DFT results

With rVV10, we obtain for a neutral selenium vacancy defect (site 2 of 6) in HfZr3Se6Te2 (P3m1, #156) (36-atom cell, chemical potentials of the pure elements) a formation enthalpy of 3.6 eV.
With PBEsol+DMFT, we obtain for a (010) film of IrNiO4 (thickness ≈ 12 Å, indexed as {110} in the underlying tetragonal cell) a largest persistent d-electron local moment in the paramagnet of 1.320 μ_B and a largest equal-time local magnetic moment of any d shell of 1.630 μ_B.
With HSEsol, we obtain for iron(II) niobate(0 1 0) (C2/m, #12) (thickness t = 5.6 Å) a net magnetic moment μ of 0.4 Bohr magnetons per atom.
With mBEEF, we obtain for SrO3(1 0 0) (Aea2, #41) (thickness t = 17.6 Å) (remark: doubtful: it includes the strain energy of another functional's geometry) a specific surface energy of 0.5 J m-2.